{"formula": "amorphous InGaZnO4 (cooled at 3 K/ps)", "case": "O atom (bonded to 1 In, 1 Ga and 1 Zn; 3.40 Å from the defect) at interstitial H (charge -1; as H on metal; nearest metals Zn at 1.7 Å, Ga at 1.8 Å, Ga at 3.0 Å, Zn at 3.3 Å and Ga at 3.3 Å)", "xc": "r²SCAN", "remark": "such values missed their lab check; a learned potential made the glass; usually not the lowest form at this charge; includes a lasting rearrangement of the glass", "quadrupole coupling C_Q of ¹⁷O [MHz]": 5.49, "field-gradient asymmetry η": 0.55}
{"formula": "amorphous SiO₂ (densified)", "case": "one CH4 molecule, at one cell's lowest site, centred 2.84 Å from the nearest atom of the undisturbed glass, closest contact H to O 2.25 Å", "xc": "rev-vdW-DF2 on r2SCAN+rVV10 geometries", "remark": "not checked against measurements; the glass is a bond-switching model", "solution energy (from the free gas, negative if bound) [eV]": 0.23}